DFT results

crystal	symmetry	case	functional	result
Ge2SeTe	P3m1	Al substituting for Ge (site 6 of 6), 1 in 18	r2SCAN meta-GGA	lattice constant a 4.079 Å; lattice constant c 21.22 Å; mean distance from the doped site to its 6 nearest neighbours 2.764 Å; change in volume per atom -0.900 %
Al2NP	P3m1	(11-20) face, 5.2 Å thick film	HSE06 hybrid DFT	theoretical band gap 2.36 eV